Computed values

According to r²SCAN+U, monoclinic MnAgF3 (C2/m, No. 12) has a ρ of 5.36 g cm⁻³.
At the DFT-r2SCAN level, KMnFeAs$_{2}$ (I$\bar{4}$m2, tetragonal) shows a largest atomic magnetic moment of 3.58 Bohr magnetons, a net magnetization of 0.00 T, a magnitude of the spin polarisation P at the Fermi energy of 70 % and an energy of the lowest non-ferromagnetic order relative to the ferromagnetic state of -374 meV per magnetic atom.
At the r²SCANh level, NaAs$_{3}$O$_{4}$Cl$_{2}$ (P1, triclinic) shows an enthalpy of formation of -1.31 eV atom⁻¹.
According to DFT-r2SCAN, Mg$_{2}$CdP$_{2}$ (P$\bar{3}$m1, trigonal) has an enthalpy of formation of -0.56 eV atom⁻¹.
At the HSEsol level, K$_{2}$CuAuCl$_{6}$ (P2$_{1}$/c, monoclinic) shows an enthalpy of formation of -1.17 eV atom⁻¹.
At the DFT-r2SCAN level, tetragonal UTh4C5 (I4/m, No. 87) shows a net spin moment of 0.08 μB per atom.
According to DFT-r2SCAN, NaAgO2 (Cmcm) has a V/N of 14.3 Å³ per atom.
According to HSEsol, Fr$_{2}$HfCl$_{6}$ (Fm$\bar{3}$m, cubic) has a V/N of 33.0 Å³ per atom.
At the r²SCAN+rVV10 level, sodium tetrafluoroberyllate (Na$_{2}$BeF$_{4}$) (I$\bar{4}$2m, tetragonal) shows an enthalpy of formation of -3.21 eV atom⁻¹.
According to DFT-r2SCAN, VWCN (Pmm2, orthorhombic) has a V/N of 9.5 Å³ per atom.
At the r²SCAN+rVV10 level, Rb$_{2}$CaTa$_{2}$O$_{7}$ (I4/mmm, tetragonal) shows a net spin moment of 0.00 μB per atom.
According to optB86b-vdW, ScSbO$_{3}$ (R$\bar{3}$, rhombohedral) has a ρ of 4.42 g cm⁻³ and an E$_{compound}$ − E$_{competing}$ phases of 50 meV per atom.
According to r²SCAN+rVV10, Ta4SiTe4 (P4/mcc) has a ρ of 7.87 g cm⁻³, an E$_{compound}$ − E$_{competing}$ phases of 19 meV per atom, an atomization energy per atom of 5.91 eV atom⁻¹ and a N(E$_{F}$) of 0.12 per eV per atom.
At the r²SCAN+rVV10 level, Tl2S (P31m) shows a net spin moment of 0.00 μB per atom.
According to DFT-PBE, full-Heusler Co$_{2}$FeGa has a ρ of 8.64 g cm⁻³, an E$_{compound}$ − E$_{competing}$ phases of -62 meV per atom, an atomization energy per atom of 4.62 eV atom⁻¹ and a N(E$_{F}$) of 0.26 per eV per atom.
According to DFT-HSE06, TlAuI$_{4}$ (C2/c, monoclinic) has a calculated energy band gap of 1.42 eV.